Simulation summary

Task: estimate the transition-state theory on rev-vdW-DF2//r2SCAN+rVV10 result for the reaction [C6H6N]* + MoCl5 → Cl* + [C6H6N]MoCl4 at a full inhibitor layer of aniline (bound by aniline + OH* → C6H6N* + H2O; 4.5 per nm²) on non-crystalline Al₂O₃ with 7.2 surface OH groups per square nanometer (1.11 nm² cell, gas at 10 Pa) (remark: not checked against measurements; a higher saddle may lie on the way; from a constrained structure, not a true saddle; one patch of a glass that a learned potential made; the constraint may raise the top; the slab has a lower form; with estimated vibrations).
Answer: Arrhenius activation energy of the reaction from the adsorbed state at 400 °C 2.75 eV, common logarithm of the forward reaction rate coefficient (per second, from the adsorbed state) at 400 °C -10.3 and log10 of the reaction probability per surface collision at 400 °C -23.7

Task: estimate the transition-state theory on optB88-vdW//r2SCAN+rVV10 result for the reaction Ru(EtCp)2 → C14H17Ru* + H* (by C-H scission; Ru(EtCp)2 = bis(ethylcyclopentadienyl)ruthenium) at a full inhibitor layer of C6H6 (bound by C6H6 → C6H6*; 2.5 per nm²), less one molecule per cell, on bare Ru(0001) (1.57 nm² cell, gas at 10 Pa) (remark: not checked against measurements; the inhibitors move aside, over an unknown barrier; with estimated vibrations).
Answer: Arrhenius activation energy of the reaction from the adsorbed state at 250 °C 0.71 eV, common logarithm of the forward reaction rate coefficient (per second, from the adsorbed state) at 250 °C 6.0, log10(k_rev/s⁻¹) at 250 °C 0.8 and log10 of the reaction probability per surface collision at 250 °C -3.5